orthorhombic Ge3SiC2 (space group Imm2, no. 44)
functional: r2SCAN
calculated band gap: 0.00 eV

monoclinic In2Te2ClBr (space group Cm, no. 8)
functional: revM06
calculated band gap: 3.70 eV

tetragonal PtPd2Al (space group P4/mmm, no. 123), on the lattice of PtPd2In
functional: HSE06
calculated band gap: 0.00 eV

2H-molybdenum(IV) sulfide, at 2 GPa
functional: mBEEF
calculated band gap: 1.01 eV

rhombohedral BaLa2Ir (space group R-3m, no. 166), +0.5% biaxial strain in the (0001) plane
functional: TM
calculated band gap: 0.00 eV

monoclinic BaSrNH (space group Cm, no. 8), +2% biaxial strain in the (010) plane
functional: PBEsol
calculated band gap: 1.79 eV

monoclinic CuCdAlSe3 (space group Cm, no. 8)
functional: B3LYP
calculated band gap: 1.71 eV

cubic K2LiRhF6 (space group Fm-3m, no. 225)
functional: r²SCANh
calculated band gap: 3.80 eV

FeO (space group P63mc), on the lattice of CoO
functional: PBEsol
calculated band gap: 0.00 eV

trigonal lithium hexafluorostannate (space group P321, no. 150), -1% biaxial strain in the (10-10) plane
functional: evGW0@r²SCAN
remark: doubtful: the cell may not be fully relaxed
calculated band gap: 10.70 eV

trigonal NiRhAl4 (space group P3m1, no. 156)
functional: PBEsol+SOC
calculated band gap: 0.00 eV

Ba2MnNbO6 (space group Fm-3m), spins ferromagnetic
functional: HSE06
calculated band gap: 0.00 eV